compound & case & method & remark & energy relative to the polar form [meV per 4-atom cell] \\
\hline
an SnS-type monolayer of Si2STe (Si and S above, Si and Te below) & in a form with no polar shift, on its own relaxed lattice & DFT (PBEsol) & not checked against measurements; the gap closes away from the polar form, so it's sensitive to the k-mesh; the gap closes, so it's sensitive to the k-mesh & 130.52 \\
monolayer PbSnSSe in the SnS structure (Sn, Se above, Pb, S below) & diagonal polar variant, own equilibrium lattice constants & DFT (r2SCAN) & not checked against measurements & 4.48 \\
SnS-type monolayer Pb$_{2}$SeTe with Pb and Se in the upper half and Pb and Te in the lower half & paraelectric reference structure, lattice constants of the ferroelectric phase & HSE06 on r²SCAN+rVV10 geometries & not checked against measurements & 14.31 \\
2D SnSe (monolayer, SnS prototype) & at -2% strain along the zigzag axis with the other axis held, in a form that is relaxed from a start with the two planes slid opposite ways, and the metals close together between the chalcogens, on the polar form's lattice & r²SCAN+rVV10 & not checked against measurements & 202.82 \\